ZrSn2S5Se [P3m1, no. 156], -0.8% isotropic strain within the (0001) plane / r2SCAN+D3(BJ) / volume: 23.2 Å³ per atom
In2Si [I4/mcm] / r²SCAN / resistivity times mean free path, ρλ (along c): 7.040 10⁻¹⁶ Ω m²